At the r²SCAN level, the Ru3Ge4As3(111) surface (Im-3m) shows a surface energy per unit area of 1.22 J/m2.